Relaxed structures from a DFT study of a Ga vacancy near the interface of Al2SiO5 on GaN(0001)

They can include metastable forms and reference structures, such as a clean host or a free molecule. Learned potentials proposed many of the starting structures, and made any amorphous part.

A periodic cell (Al30Ga74H4N75O76Si15, charge +3), relaxed in r2SCAN:
274
Lattice="11.4785 0 0 -0.4415 11.47 0 0.5053 -0.5656 23.5528" pbc="T T T"
N 3.591 0.918 0.029
N 4.972 6.278 -0.001
N 0.992 10.134 0.037
N 0.47 1.662 0.058
N 2.696 3.963 0.087
N 8.073 5.548 0.094
N 10.281 7.846 0.058
N 7.242 8.604 0.058
N 9.385 10.868 0.081
Ga 8.462 0.717 0.488
Ga 5.387 1.481 0.489
Ga 7.577 3.724 0.545
Ga 3.634 7.536 0.515
Ga 5.848 9.831 0.549
Ga 10.692 3.004 0.632
Ga 4.506 4.509 0.572
Ga 1.412 5.293 0.606
Ga 9.884 6.001 0.584
Ga 6.7 6.825 0.619
Ga 0.582 8.332 0.642
Ga 2.815 10.547 0.569
Ga 2.245 2.185 0.666
Ga 8.944 9.079 0.717
Ga -0.328 11.377 0.707
N 8.477 0.67 2.485
N 5.402 1.424 2.49
N 7.609 3.721 2.531
N 3.617 7.554 2.538
N 5.849 9.865 2.531
N 2.758 10.604 2.55
N 2.297 2.174 2.605
N 10.699 2.966 2.595
N 4.515 4.482 2.575
N 1.427 5.283 2.575
N 9.836 6.028 2.563
N 6.731 6.799 2.594
N 0.562 8.324 2.589
N 8.952 9.089 2.644
N -0.342 11.367 2.638
Ga 6.727 0.163 3.15
Ga 5.845 3.202 3.128
Ga 2.737 3.977 3.149
Ga 8.062 5.513 3.143
Ga 4.949 6.287 3.129
Ga 3.642 0.904 3.167
Ga 0.536 1.685 3.232
Ga 8.928 2.441 3.151
Ga 11.146 4.753 3.19
Ga 1.881 7.05 3.201
Ga 10.277 7.803 3.211
Ga 7.162 8.589 3.181
Ga 4.082 9.334 3.152
Ga 1.007 10.104 3.22
Ga 9.357 10.885 3.212
N 6.736 0.142 5.135
N 8.949 2.424 5.136
N 5.855 3.19 5.145
N 2.731 3.957 5.138
N 8.07 5.501 5.13
N 4.955 6.285 5.136
N 4.075 9.341 5.145
N 3.633 0.902 5.151
N 0.556 1.674 5.201
N 11.152 4.735 5.157
N 1.865 7.041 5.17
N 10.267 7.809 5.178
N 7.162 8.579 5.158
N 0.993 10.106 5.188
N 9.369 10.872 5.175
Ga 4.498 4.484 5.618
Ga 5.395 1.381 5.715
Ga 7.649 3.713 5.686
Ga 6.744 6.784 5.689
Ga 3.624 7.569 5.731
Ga 11.573 -0.107 5.812
Ga 8.488 0.656 5.795
Ga 2.325 2.174 5.791
Ga 10.711 2.953 5.773
Ga 1.432 5.253 5.758
Ga 9.839 6.016 5.752
Ga 0.552 8.326 5.795
Ga 8.929 9.085 5.774
Ga 5.832 9.838 5.786
Ga 2.755 10.598 5.813
N 4.514 4.472 7.64
N 5.393 1.407 7.722
N 10.722 2.95 7.745
N 7.639 3.693 7.721
N 1.458 5.245 7.74
N 9.846 5.997 7.716
N 6.737 6.752 7.7
N 3.633 7.532 7.737
N 8.913 9.069 7.747
N 11.557 -0.105 7.794
N 8.483 0.649 7.77
N 2.354 2.172 7.811
N 0.562 8.332 7.76
N 5.819 9.83 7.768
N 2.759 10.591 7.803
Ga 5.851 3.194 7.945
Ga 4.961 6.255 8.059
Ga 2.773 3.977 8.29
Ga 8.082 5.491 8.277
Ga 10.261 7.801 8.315
Ga 7.152 8.543 8.347
Ga 6.711 0.157 8.397
Ga 0.557 1.672 8.393
Ga 8.976 2.414 8.355
Ga 11.175 4.729 8.353
Ga 1.865 7.038 8.378
Ga 4.064 9.293 8.431
Ga 0.975 10.12 8.422
Ga 9.348 10.834 8.431
Ga 3.683 0.881 8.469
N 8.066 5.476 10.215
N 10.242 7.788 10.247
N 6.682 0.128 10.315
N 9.028 2.405 10.334
N 11.227 4.739 10.32
N 1.813 7.081 10.304
N 7.079 8.383 10.305
N 3.708 0.828 10.43
N 0.63 1.71 10.357
N 3.005 4.217 10.399
N 4.339 4.651 10.447
N 4.043 9.198 10.413
N 0.909 10.158 10.429
N 9.292 10.807 10.43
N 4.638 5.893 10.528
Ga 9.876 6.041 10.849
Ga 2.459 2.189 10.932
Ga 6.65 6.585 10.914
Ga 0.479 8.335 10.895
Ga 5.863 9.716 10.874
Ga 8.407 0.646 10.996
Ga 10.827 2.977 10.996
Ga 8.01 3.8 11.002
Ga 1.462 5.361 11.038
Ga 8.875 8.949 11.014
Ga 2.687 10.5 11.047
Ga 11.48 -0.049 11.055
Ga 3.462 7.496 11.204
Ga 5.279 0.591 11.636
H 8.943 8.517 12.477
O 5.909 10.52 12.554
O 2.225 2.197 12.746
O 7.55 3.862 12.714
O 9.766 5.672 12.676
O 6.791 6.403 12.695
O 0.816 8.259 12.662
O 8.312 1.131 12.832
O 3.392 10.799 12.764
O 11.08 0.434 12.874
O 5.442 1.922 12.859
O 11.088 3.187 12.888
O 1.18 5.484 12.909
O 3.483 7.216 12.979
O 4.043 4.204 13.164
Al 0.625 1.821 13.529
Al 7.097 2.307 13.47
Al 11.117 4.855 13.527
Al 8.187 5.521 13.565
Al 3.827 2.464 13.702
Al 9.508 0.23 13.876
Al 2.2 6.568 13.949
O 8.107 10.14 13.884
Si 0.549 8.87 14.119
Si 6.438 10.166 14.057
Al 6.318 7.099 14.303
O 1.443 10.21 14.282
Si 2.905 10.933 14.346
O 5.881 8.725 14.447
O 10.499 9.067 14.442
O 3.432 1.021 14.639
Si 4.304 4.782 14.638
O 8.115 7.117 14.582
Al 8.854 8.716 14.802
O 8.792 4.525 14.869
O 5.572 5.687 14.953
O 1.114 7.575 15.026
O 6.479 -0.21 15.128
O 7.111 2.492 15.125
O 0.781 1.772 15.195
O 11.199 5.284 15.282
O 2.965 5.556 15.268
O 9.693 0.817 15.442
O 4.15 3.295 15.374
O 3.583 10.373 15.782
Si 9.772 4.79 16.064
O 8.538 9.349 16.331
Al 0.09 6.804 16.445
Al 1.096 0.922 16.607
Si 6.679 2.495 16.628
Al 5.647 -0.331 16.664
O 0.788 10.645 16.781
O 5.347 1.533 16.909
Al 3.686 2.432 16.916
O 10.103 3.421 16.902
Al 9.501 1.382 17.017
O 9.683 6.159 16.962
O 1.734 3.55 17.073
Al 2.751 5.062 17.116
O 6.571 3.945 17.268
O 11.115 8.252 17.292
O 2.711 1.016 17.351
Al 2.67 10.674 17.356
O 7.799 1.662 17.543
O 1.431 6.249 17.462
O 6.694 6.836 17.738
O 6.521 10.177 17.738
Al 11.683 3.286 17.803
O 3.875 6.622 17.761
Si 8.138 9.752 17.792
O 11.302 1.432 17.897
O 3.97 3.9 17.938
Si 0.388 9.495 17.884
O 2.012 9.095 18.127
O 9.374 -0.243 18.203
Al 8.413 6.768 18.238
O 4.21 10.806 18.192
Al 2.403 7.389 18.479
Si 5.319 6.931 18.557
Al 5.569 4.113 18.678
O 8.469 8.494 18.758
O 11.274 10.247 19.147
Al 5.441 10.1 19.224
Al 10.747 0.17 19.256
O 11.296 4.135 19.273
O 8.794 5.338 19.279
O 4.965 8.339 19.308
Al 7.545 1.728 19.402
O 9.152 2.567 19.49
O 5.422 5.629 19.594
O 6.211 2.817 19.671
Si 9.711 4.124 19.723
O 7.105 0.07 19.946
O 2.063 7.001 20.075
O 10.673 0.907 20.909
O 5.347 10.053 21.095
O 1.738 -0.366 21.296
O 1.409 2.571 21.297
O 10.063 3.84 21.347
O 2.329 4.732 21.296
O 9.382 7.309 21.29
O 8.046 9.862 21.349
O 7.651 1.934 21.373
O 4.609 2.602 21.435
O 6.357 7.508 21.364
O 0.221 8.662 21.444
O 2.934 9.063 21.367
Al 9.425 2.143 21.548
Si 6.239 2.921 21.528
Al 0.446 4.236 21.517
O 6.697 4.467 21.528
Al 5.68 5.88 21.518
O 0.278 6.03 21.47
Si 2.424 6.358 21.499
O 4.056 6.685 21.521
Al 4.613 8.449 21.51
Si 6.762 10.814 21.479
Al 7.933 8.147 21.708
Al 0.828 0.995 21.75
Al 3.045 3.207 21.781
Si 10.87 7.324 21.845
Si 1.516 9.598 21.804
H 4.053 0.354 22.56
H 8.537 4.986 22.626
H 9.898 10.223 22.614
N 7.184 -0.35 23.265
N 9.468 1.926 23.446
N 6.316 2.683 23.443
N 2.313 6.52 23.376
N 11.694 4.165 23.498
N 4.632 8.737 23.496

A periodic cell (Al30Ga74H4N75O76Si15, charge +4, net moment 1 μB), relaxed in r2SCAN:
274
Lattice="11.4785 0 0 -0.4415 11.47 0 0.5053 -0.5656 23.5528" pbc="T T T"
N 7.287 8.589 0.029
N 1.049 10.146 0.037
N 3.63 0.928 0.052
N 0.507 1.672 0.06
N 2.731 3.965 0.113
N 8.11 5.546 0.071
N 10.333 7.849 0.06
N 9.433 10.873 0.078
N 4.988 6.281 0.388
Ga 8.517 0.733 0.489
Ga 5.433 1.466 0.502
Ga 7.607 3.721 0.545
Ga 9.921 6.009 0.617
Ga 3.62 7.6 0.575
Ga 5.928 9.848 0.574
Ga 2.851 10.585 0.619
Ga 2.275 2.185 0.698
Ga 10.73 3.007 0.655
Ga 4.507 4.442 0.687
Ga 1.463 5.305 0.652
Ga 6.803 6.842 0.663
Ga 0.621 8.352 0.67
Ga 8.988 9.088 0.713
Ga -0.283 11.388 0.715
N 8.519 0.692 2.483
N 5.444 1.432 2.498
N 7.644 3.741 2.529
N 5.901 9.879 2.542
N 2.33 2.185 2.627
N 10.737 2.984 2.605
N 1.469 5.303 2.599
N 9.871 6.045 2.576
N 6.783 6.813 2.623
N 3.655 7.582 2.574
N 0.604 8.343 2.603
N 8.992 9.102 2.636
N 2.801 10.621 2.577
N -0.298 11.379 2.641
N 4.54 4.481 2.651
Ga 6.771 0.185 3.17
Ga 3.685 0.927 3.2
Ga 8.963 2.466 3.169
Ga 5.893 3.205 3.166
Ga 2.753 3.983 3.209
Ga 11.186 4.769 3.215
Ga 8.105 5.517 3.181
Ga 4.99 6.299 3.172
Ga 1.914 7.068 3.239
Ga 10.318 7.824 3.231
Ga 7.212 8.606 3.212
Ga 4.131 9.362 3.191
Ga 1.047 10.121 3.25
Ga 9.398 10.902 3.214
Ga 0.567 1.698 3.254
N 6.77 0.175 5.149
N 8.978 2.464 5.145
N 3.673 0.929 5.173
N 0.58 1.695 5.21
N 5.891 3.213 5.154
N 2.744 3.976 5.167
N 11.194 4.763 5.169
N 8.108 5.525 5.152
N 4.993 6.301 5.164
N 1.908 7.066 5.189
N 10.316 7.837 5.189
N 7.203 8.601 5.175
N 4.116 9.364 5.168
N 1.036 10.124 5.209
N 9.405 10.894 5.17
Ga 4.519 4.489 5.65
Ga 7.669 3.741 5.733
Ga 6.782 6.805 5.721
Ga 0.13 -0.087 5.819
Ga 8.532 0.69 5.79
Ga 5.431 1.423 5.754
Ga 2.347 2.19 5.821
Ga 10.743 2.986 5.79
Ga 1.466 5.287 5.808
Ga 9.884 6.043 5.766
Ga 3.662 7.589 5.764
Ga 0.603 8.344 5.835
Ga 8.976 9.109 5.785
Ga 5.875 9.867 5.796
Ga 2.796 10.626 5.839
N 4.499 4.479 7.628
N 7.651 3.752 7.745
N 9.902 6.041 7.713
N 6.772 6.788 7.734
N 11.591 -0.089 7.788
N 8.531 0.697 7.754
N 5.419 1.452 7.76
N 2.36 2.178 7.811
N 10.749 2.998 7.757
N 1.491 5.309 7.772
N 3.683 7.556 7.762
N 0.629 8.349 7.802
N 8.961 9.096 7.75
N 5.861 9.87 7.769
N 2.8 10.617 7.83
Ga 5.855 3.248 8.075
Ga 4.987 6.249 8.057
Ga 8.153 5.549 8.296
Ga 10.317 7.832 8.331
Ga 7.195 8.593 8.339
Ga 6.764 0.199 8.358
Ga 0.561 1.692 8.394
Ga 8.995 2.472 8.359
Ga 2.771 3.995 8.351
Ga 11.219 4.777 8.386
Ga 4.112 9.311 8.44
Ga 1.008 10.147 8.437
Ga 9.384 10.871 8.414
Ga 3.695 0.917 8.473
Ga 1.945 7.072 8.48
N 5.489 5.35 10.15
N 5.836 4.237 10.158
N 8.258 5.597 10.234
N 6.777 0.198 10.273
N 8.995 2.508 10.327
N 2.586 3.961 10.295
N 10.312 7.845 10.259
N 7.156 8.546 10.314
N 0.535 1.686 10.355
N 11.278 4.788 10.351
N 1.974 7.136 10.45
N 4.106 9.285 10.395
N 0.95 10.189 10.444
N 9.318 10.861 10.403
N 3.716 0.888 10.5
Ga 7.886 3.898 10.946
Ga 9.987 6.095 10.909
Ga 0.529 8.365 10.922
Ga 5.884 9.833 10.886
Ga 8.486 0.739 10.972
Ga 2.318 2.178 10.954
Ga 10.788 3.03 10.985
Ga 6.984 6.8 10.957
Ga 8.969 9.043 11.011
Ga 2.733 10.586 11.031
Ga 11.484 -0.048 11.059
Ga 1.544 5.37 11.099
Ga 5.421 0.838 11.434
Ga 3.3 8.02 11.661
H 8.999 8.564 12.465
O 6.723 6.348 12.649
O 5.687 10.678 12.557
O 7.628 3.899 12.717
O 9.766 5.735 12.744
O 0.696 8.181 12.722
O 3.086 9.816 12.741
O 8.315 1.13 12.821
O 5.527 2.045 12.752
O 2.107 2.117 12.767
O 11.011 0.372 12.884
O 11.007 3.162 12.896
O 1.147 5.446 12.944
O 3.92 4.075 13.052
O 3.495 7.043 13.134
Al 7.154 2.36 13.447
Al 0.525 1.775 13.521
Al 11.084 4.825 13.53
Al 3.792 2.3 13.563
Al 8.156 5.52 13.573
O 7.963 10.105 13.839
Al 9.437 0.169 13.872
O 3.664 0.601 14.006
Al 2.105 6.501 14.027
Si 6.286 10.159 14.003
Al 6.137 7.015 14.225
O 5.737 8.672 14.212
Si 0.382 8.795 14.173
Si 2.796 10.565 14.211
O 1.203 10.186 14.361
Si 4.171 4.626 14.529
O 10.334 8.929 14.529
O 7.934 7.082 14.588
Al 8.658 8.677 14.821
O 8.675 4.504 14.897
O 5.432 5.553 14.858
O 7.107 2.321 15.119
O 1.009 7.522 15.089
O 6.406 -0.352 15.214
O 0.767 1.7 15.175
O 4.011 3.086 15.241
O 2.854 5.381 15.238
O 11.146 5.192 15.301
O 9.673 0.696 15.462
O 3.428 10.194 15.714
Si 9.708 4.704 16.047
O 8.302 9.307 16.349
Al 0.956 0.767 16.549
Al 11.464 6.732 16.501
Si 6.632 2.41 16.606
Al 5.551 -0.334 16.702
O 10.037 3.301 16.825
O 0.632 10.516 16.838
O 5.265 1.495 16.91
Al 3.513 2.397 16.862
Al 9.429 1.321 17.016
O 1.723 3.43 17.031
Al 2.664 4.994 17.049
O 9.631 6.079 16.951
O 2.641 0.884 17.133
O 6.511 3.891 17.173
Al 2.53 10.538 17.247
O 11 8.137 17.432
O 1.372 6.172 17.466
O 3.812 6.569 17.546
O 6.683 6.826 17.528
O 7.746 1.658 17.601
Al 11.633 3.197 17.707
O 3.907 3.859 17.849
Si 8.049 9.74 17.838
O 11.261 1.363 17.883
O 6.451 10.258 17.905
Si 0.28 9.397 17.985
O 1.92 9.006 18.139
O 4.058 10.708 18.133
O 9.351 -0.298 18.185
Al 8.376 6.751 18.174
Si 5.269 6.895 18.259
Al 2.389 7.317 18.428
Al 5.496 4.043 18.553
O 8.369 8.45 18.775
O 11.275 4.232 19.048
O 4.867 8.202 19.124
Al 5.225 9.902 19.145
O 11.195 10.19 19.236
Al 10.69 0.142 19.281
O 8.737 5.356 19.297
O 5.391 5.628 19.347
Al 7.579 1.927 19.477
O 9.222 2.628 19.453
O 6.167 2.939 19.706
Si 9.772 4.189 19.66
O 2.23 6.963 20.058
O 7.471 0.355 20.241
O 10.689 0.946 20.909
O 5.478 10.04 20.934
Al 5.617 6.031 21.047
O 1.759 -0.35 21.292
O 1.442 2.593 21.32
O 10.214 3.906 21.274
O 2.441 4.72 21.334
O 9.482 7.251 21.286
O 6.4 7.55 21.28
O 3.02 9.143 21.344
O 7.73 2.472 21.411
O 0.326 8.642 21.438
O 8.145 9.798 21.358
Al 9.478 2.235 21.538
O 4.61 2.414 21.476
O 0.457 6.059 21.499
Si 2.443 6.348 21.525
Si 6.894 10.79 21.459
Si 6.159 2.999 21.617
Al 0.538 4.242 21.613
O 4.114 6.727 21.618
Al 4.653 8.52 21.634
Al 0.842 1.009 21.749
Al 8.016 8.097 21.674
Al 3.103 3.169 21.813
O 6.186 4.617 21.752
Si 1.581 9.628 21.809
Si 10.963 7.322 21.859
H 4.091 0.386 22.583
H 8.613 5.017 22.604
H 9.937 10.233 22.611
N 7.239 -0.359 23.244
N 9.512 1.945 23.435
N 2.358 6.537 23.407
N 6.32 2.688 23.494
N 11.74 4.181 23.535
N 4.69 8.778 23.53

A periodic cell (Al30Ga74H4N75O76Si15, charge +4, net moment 1 μB), relaxed in r2SCAN:
274
Lattice="11.4785 0 0 -0.4415 11.47 0 0.5053 -0.5656 23.5528" pbc="T T T"
N 3.623 0.935 0.046
N 7.284 8.595 0.017
N 1.042 10.149 0.035
N 0.504 1.677 0.06
N 2.728 3.971 0.111
N 8.107 5.552 0.066
N 10.329 7.851 0.059
N 9.428 10.879 0.073
N 4.985 6.287 0.386
Ga 8.511 0.738 0.483
Ga 5.426 1.472 0.494
Ga 7.604 3.726 0.531
Ga 10.725 3.013 0.65
Ga 1.457 5.31 0.647
Ga 9.917 6.013 0.613
Ga 3.613 7.603 0.57
Ga 5.925 9.853 0.56
Ga 2.844 10.59 0.608
Ga 2.27 2.193 0.696
Ga 4.505 4.449 0.678
Ga 6.801 6.851 0.653
Ga 0.615 8.357 0.665
Ga 8.983 9.094 0.703
Ga -0.29 11.393 0.709
N 8.509 0.706 2.478
N 5.432 1.444 2.489
N 7.636 3.755 2.518
N 5.893 9.894 2.529
N 2.319 2.202 2.628
N 10.726 2.999 2.603
N 4.532 4.497 2.647
N 1.458 5.314 2.599
N 9.863 6.056 2.575
N 6.775 6.828 2.619
N 3.643 7.594 2.574
N 0.591 8.354 2.6
N 8.985 9.116 2.629
N 2.787 10.635 2.568
N -0.309 11.393 2.635
Ga 6.761 0.2 3.16
Ga 3.675 0.941 3.19
Ga 0.552 1.712 3.245
Ga 8.949 2.481 3.163
Ga 5.886 3.218 3.15
Ga 2.748 4.001 3.203
Ga 11.175 4.783 3.216
Ga 8.096 5.527 3.174
Ga 4.983 6.316 3.163
Ga 1.9 7.081 3.233
Ga 10.305 7.835 3.23
Ga 7.204 8.626 3.198
Ga 4.123 9.379 3.171
Ga 1.033 10.133 3.239
Ga 9.386 10.916 3.208
N 6.754 0.201 5.137
N 8.957 2.489 5.139
N 5.881 3.23 5.131
N 8.095 5.54 5.149
N 4.105 9.391 5.145
N 3.653 0.95 5.166
N 0.557 1.718 5.203
N 2.744 4.005 5.173
N 11.182 4.784 5.178
N 4.984 6.328 5.173
N 1.887 7.085 5.188
N 10.296 7.851 5.191
N 7.193 8.634 5.16
N 1.013 10.139 5.197
N 9.39 10.918 5.165
Ga 4.531 4.503 5.635
Ga 5.417 1.45 5.747
Ga 7.643 3.758 5.741
Ga 6.788 6.841 5.694
Ga 3.639 7.628 5.737
Ga 11.594 -0.067 5.813
Ga 8.514 0.716 5.785
Ga 2.324 2.214 5.791
Ga 10.716 3.005 5.789
Ga 1.455 5.309 5.805
Ga 9.864 6.057 5.778
Ga 0.58 8.364 5.835
Ga 8.962 9.136 5.782
Ga 5.859 9.897 5.784
Ga 2.775 10.639 5.815
N 4.527 4.526 7.639
N 8.509 0.733 7.747
N 5.385 1.481 7.735
N 7.612 3.777 7.745
N 9.869 6.05 7.734
N 6.768 6.846 7.713
N 3.66 7.602 7.738
N 8.948 9.13 7.747
N 11.578 -0.062 7.783
N 2.322 2.227 7.792
N 10.71 3.024 7.755
N 1.49 5.324 7.796
N 0.602 8.363 7.804
N 5.839 9.909 7.753
N 2.766 10.622 7.792
Ga 4.989 6.32 7.927
Ga 5.835 3.265 8.164
Ga 6.742 0.231 8.347
Ga 2.789 4.021 8.269
Ga 8.098 5.572 8.303
Ga 10.287 7.849 8.335
Ga 7.175 8.648 8.344
Ga 3.639 0.925 8.394
Ga 0.52 1.725 8.384
Ga 8.954 2.509 8.383
Ga 11.203 4.788 8.39
Ga 4.098 9.351 8.443
Ga 0.986 10.164 8.444
Ga 9.364 10.91 8.406
Ga 1.938 7.106 8.475
N 8.093 5.606 10.24
N 6.696 0.328 10.274
N 0.496 1.755 10.341
N 8.88 2.595 10.346
N 5.389 3.435 10.34
N 10.265 7.832 10.264
N 7.122 8.675 10.299
N 3.6 0.893 10.377
N 3.111 3.993 10.381
N 11.319 4.792 10.353
N 1.983 7.153 10.434
N 4.089 9.329 10.387
N 9.294 10.927 10.39
N 4.446 4.326 10.49
N 0.933 10.199 10.45
Ga 2.293 2.194 10.895
Ga 7.521 3.907 10.889
Ga 9.932 6.052 10.882
Ga 0.503 8.362 10.914
Ga 5.82 9.986 10.943
Ga 8.434 0.791 10.982
Ga 5.315 1.451 10.968
Ga 10.692 3.062 10.998
Ga 7.069 6.98 11.035
Ga 8.956 9.112 10.995
Ga 2.745 10.621 11.041
Ga 11.476 -0.013 11.051
Ga 1.613 5.385 11.079
Ga 3.309 8.055 11.662
H 8.962 8.61 12.444
O 6.669 6.351 12.63
O 5.465 1.858 12.743
O 2.123 2.117 12.708
O 7.496 3.837 12.7
O 9.738 5.661 12.699
O 0.697 8.135 12.699
O 3.094 9.839 12.744
O 5.834 10.449 12.664
O 8.327 1.083 12.843
O 11.03 0.353 12.886
O 11.016 3.145 12.888
O 1.19 5.4 12.922
O 3.972 4.006 13.08
O 3.523 7.035 13.106
Al 7.085 2.252 13.426
Al 0.545 1.763 13.505
Al 11.093 4.811 13.505
Al 8.129 5.405 13.546
Al 3.798 2.222 13.575
Al 9.453 0.132 13.895
Al 2.178 6.429 14.021
O 8.061 10.03 13.966
O 3.525 0.593 14.128
Si 6.372 10.052 14.111
Si 0.415 8.696 14.175
Si 2.783 10.527 14.24
Al 6.176 6.954 14.286
O 1.202 10.095 14.381
O 5.831 8.597 14.521
Si 4.232 4.543 14.559
O 7.978 6.969 14.565
O 10.378 8.716 14.587
O 8.731 4.405 14.849
O 5.497 5.465 14.869
Al 8.697 8.562 14.886
O 7.068 2.298 15.101
O 1.093 7.445 15.075
O 0.8 1.681 15.158
O 2.914 5.324 15.238
O 4.04 3.019 15.261
O 11.162 5.175 15.275
O 6.027 11.101 15.252
O 9.72 0.668 15.479
O 3.447 10.144 15.726
Si 9.727 4.668 16.022
O 8.377 9.166 16.434
Al 0.966 0.743 16.537
Al 11.487 6.699 16.474
Si 6.638 2.373 16.601
Al 5.57 -0.376 16.707
O 10.064 3.285 16.833
O 0.636 10.49 16.837
O 5.281 1.455 16.938
Al 3.533 2.347 16.879
O 9.632 6.046 16.922
Al 9.451 1.288 17.028
O 1.738 3.394 17.038
Al 2.683 4.954 17.049
O 2.643 0.849 17.157
O 6.529 3.856 17.173
Al 2.546 10.509 17.253
O 11.033 8.086 17.44
O 1.388 6.129 17.454
O 3.826 6.541 17.543
O 6.696 6.801 17.523
O 7.767 1.634 17.593
Al 11.65 3.172 17.72
O 11.271 1.335 17.887
O 3.923 3.825 17.852
Si 8.071 9.684 17.886
O 6.477 10.208 17.919
Si 0.294 9.365 17.978
O 1.935 8.979 18.132
O 4.076 10.677 18.137
O 9.363 -0.338 18.205
Al 8.393 6.729 18.166
Si 5.282 6.876 18.253
Al 2.394 7.286 18.413
Al 5.512 4.025 18.548
O 8.364 8.404 18.854
O 11.297 4.201 19.07
O 4.878 8.175 19.128
Al 5.24 9.873 19.148
O 11.209 10.152 19.235
Al 10.711 0.108 19.285
O 8.757 5.339 19.287
O 5.403 5.609 19.344
Al 7.584 1.91 19.468
O 9.227 2.611 19.461
O 6.178 2.929 19.711
Si 9.784 4.171 19.66
O 2.23 6.952 20.047
O 7.451 0.344 20.231
O 10.695 0.929 20.908
O 5.475 10.024 20.938
Al 5.616 6.022 21.042
O 1.761 -0.352 21.291
O 1.443 2.589 21.319
O 10.212 3.898 21.279
O 2.435 4.717 21.333
O 9.479 7.237 21.291
O 6.394 7.543 21.288
O 3.013 9.128 21.347
O 7.731 2.452 21.417
O 0.32 8.64 21.439
O 8.145 9.804 21.36
Al 9.48 2.225 21.529
O 4.609 2.417 21.473
O 0.457 6.059 21.497
Si 2.438 6.345 21.518
Si 6.887 10.787 21.456
Si 6.163 2.995 21.607
Al 0.536 4.238 21.602
O 4.111 6.716 21.617
Al 8.015 8.097 21.648
Al 4.65 8.509 21.633
Al 0.844 1.007 21.748
O 6.195 4.613 21.748
Al 3.102 3.169 21.809
Si 1.577 9.624 21.805
Si 10.96 7.319 21.858
H 4.082 0.397 22.578
H 8.614 5.027 22.599
H 9.928 10.241 22.605
N 7.233 -0.355 23.239
N 9.511 1.947 23.431
N 2.353 6.54 23.405
N 6.317 2.692 23.491
N 11.736 4.185 23.531
N 4.684 8.78 23.529
